Computed values

| Crystal | Space group | Functional | Result |
|---|---|---|---|
| Sr2ZnUO6 | P21/c | r2SCAN with spin–orbit coupling | r2SCAN gap with the coupling 1.71 eV |
| Fe(CO3)(O2) | P1 | r2SCAN+U+rVV10 | gap slope with pressure 11.2 meV/GPa; calculated gap slope with log volume -0.65 eV; calculated least direct gap slope with log volume -0.97 eV; log moment slope with log volume 0.03; hydrostatic bulk modulus 58.2 GPa |